[r²SCAN] orthorhombic CoZrB₄ in No. 55: ħω_p (intraband, unscreened) = 2.98 eV, smallest principal value of unscreened ħω_p = 2.34 eV, energy of the lowest-lying plasmon = 22.72 eV, α_s (opaque sample) = 47 %, T_vis of a 10 nm film = 31 %, bandwidth of hyperbolic dispersion = 0.00 eV
[r²SCAN] orthorhombic In₄RhCa in No. 51: ħω_p (intraband, unscreened) = 3.67 eV, smallest principal value of unscreened ħω_p = 3.10 eV, energy of the lowest-lying plasmon = 12.33 eV, plasmonic figure of merit −ε′/ε″ at 633 nm = 0.15, α_s (opaque sample) = 40 %, T_vis of a 10 nm film = 15 %
[r²SCAN] orthorhombic GaV₃C in No. 63: ħω_p (intraband, unscreened) = 2.74 eV, smallest principal value of unscreened ħω_p = 2.18 eV, α_s (opaque sample) = 43 %, T_vis of a 10 nm film = 22 %, average interband dielectric loss factor ε″ over the 800–2500 nm band = 42
[r²SCAN] rhombohedral GaRu₄Zr₂Sc in No. 166: ħω_p (intraband, unscreened) = 4.07 eV, smallest principal value of unscreened ħω_p = 3.99 eV, energy of the lowest-lying plasmon = 13.55 eV, α_s (opaque sample) = 46 %, T_vis of a 10 nm film = 23 %, bandwidth of hyperbolic dispersion = 0.00 eV
[r²SCAN] tetragonal Ga₄InBa₂Ge₃ in No. 115: ħω_p (intraband, unscreened) = 4.55 eV, smallest principal value of unscreened ħω_p = 0.95 eV, energy of the lowest-lying plasmon = 12.01 eV, α_s (opaque sample) = 38 %, T_vis of a 10 nm film = 17 %, bandwidth of hyperbolic dispersion = 0.00 eV
[r²SCAN] cubic ZnPdRhMg in No. 216: ħω_p (intraband, unscreened) = 5.56 eV, energy of the lowest-lying plasmon = 15.29 eV, plasmonic figure of merit −ε′/ε″ at 633 nm = 0.21, α_s (opaque sample) = 40 %, T_vis of a 10 nm film = 26 %, average interband dielectric loss factor ε″ over the 800–2500 nm band = 20
[r²SCAN] orthorhombic Al₃GaLa₂ in No. 25: ħω_p (intraband, unscreened) = 3.62 eV, smallest principal value of unscreened ħω_p = 3.11 eV, energy of the lowest-lying plasmon = 12.64 eV, α_s (opaque sample) = 50 %, T_vis of a 10 nm film = 27 %, bandwidth of hyperbolic dispersion = 0.00 eV
[r²SCAN] tetragonal CuWTa₂ in No. 123: ħω_p (intraband, unscreened) = 4.73 eV, smallest principal value of unscreened ħω_p = 4.51 eV, energy of the lowest-lying plasmon = 15.67 eV, plasmonic figure of merit −ε′/ε″ at 633 nm = 0.07, α_s (opaque sample) = 41 %, T_vis of a 10 nm film = 21 %
[r²SCAN] Ca2Pt2Bi in C2/c: ħω_p (intraband, unscreened) = 3.16 eV, smallest principal value of unscreened ħω_p = 2.26 eV, energy of the lowest-lying plasmon = 11.64 eV, α_s (opaque sample) = 50 %, T_vis of a 10 nm film = 29 %, bandwidth of hyperbolic dispersion = 0.00 eV
[r²SCAN] Y2ScZn in Imm2: ħω_p (intraband, unscreened) = 2.39 eV, smallest principal value of unscreened ħω_p = 1.67 eV, energy of the lowest-lying plasmon = 12.61 eV, α_s (opaque sample) = 44 %, T_vis of a 10 nm film = 28 %, bandwidth of hyperbolic dispersion = 0.00 eV
[r²SCAN] monoclinic Zn₃Pd₂Mg in No. 15: ħω_p (intraband, unscreened) = 5.77 eV, smallest principal value of unscreened ħω_p = 5.12 eV, energy of the lowest-lying plasmon = 11.47 eV, plasmonic figure of merit −ε′/ε″ at 633 nm = 0.97, α_s (opaque sample) = 30 %, T_vis of a 10 nm film = 37 %
[r²SCAN] cubic PuGe₃ in No. 221: ħω_p (intraband, unscreened) = 4.12 eV, energy of the lowest-lying plasmon = 17.03 eV, plasmonic figure of merit −ε′/ε″ at 633 nm = 0.30, α_s (opaque sample) = 32 %, T_vis of a 10 nm film = 12 %, average interband dielectric loss factor ε″ over the 800–2500 nm band = 60
[r²SCAN] orthorhombic Ga₃Zn₃Ti₂ in No. 47: ħω_p (intraband, unscreened) = 4.84 eV, smallest principal value of unscreened ħω_p = 4.37 eV, energy of the lowest-lying plasmon = 15.07 eV, α_s (opaque sample) = 48 %, T_vis of a 10 nm film = 20 %, bandwidth of hyperbolic dispersion = 0.00 eV
[r²SCAN] rhombohedral AlPtPdBa in No. 160: ħω_p (intraband, unscreened) = 4.41 eV, smallest principal value of unscreened ħω_p = 2.65 eV, energy of the lowest-lying plasmon = 23.24 eV, plasmonic figure of merit −ε′/ε″ at 633 nm = 0.45, α_s (opaque sample) = 40 %, T_vis of a 10 nm film = 41 %
[r²SCAN] Hf3ZrCu2 in P4mm: ħω_p (intraband, unscreened) = 3.43 eV, smallest principal value of unscreened ħω_p = 2.76 eV, energy of the lowest-lying plasmon = 15.66 eV, α_s (opaque sample) = 42 %, T_vis of a 10 nm film = 22 %, bandwidth of hyperbolic dispersion = 0.00 eV
[r²SCAN] cubic Zn₆Hf₆O in No. 227: ħω_p (intraband, unscreened) = 2.08 eV, energy of the lowest-lying plasmon = 15.44 eV, α_s (opaque sample) = 44 %, T_vis of a 10 nm film = 23 %, average interband dielectric loss factor ε″ over the 800–2500 nm band = 37